We ran HSE on tetragonal Sc5NiAg4 in P4/mmm (remark: doubtful: it includes the strain energy of another functional's geometry) and found that its formation enthalpy is -0.31 eV/atom. When Rh8InGaAl6 in I4/mmm is calculated with MS-PBEl (remark: doubtful: it includes the strain energy of another functional's geometry), the formation enthalpy is -1.01 eV/atom. When monoclinic CsNaMgO2 in C2/c is calculated with GGA-PBEsol, the formation enthalpy is -1.78 eV/atom. When hexagonal ZrPtSi in P-62m is calculated with r²SCAN, the formation enthalpy is -1.18 eV/atom. When cubic VCrFeSi in F-43m is calculated with BLYP (remark: doubtful: it includes the strain energy of another functional's geometry), the formation enthalpy is -0.19 eV/atom. When orthorhombic ScZrZn3 in Cmcm is calculated with r²SCAN, the formation enthalpy is -0.34 eV/atom. We ran r2SCAN+rVV10 on rhombohedral V3Ru2Fe2 in R-3m (remark: doubtful) and found that its formation enthalpy is -0.18 eV/atom. We ran HSE on Ca4Sb2N in I4/mmm (remark: doubtful: it includes the strain energy of another functional's geometry) and found that its formation enthalpy is -1.03 eV/atom.